Within B2GP-PLYP-D3(BJ)//ωB97X-D3(BJ), the Pd–I bond in gas-phase PdI (remark: not checked against measurements; includes a large, rough spin-orbit shift) is found to have a dissociation energy at 0 K of 1.99 eV.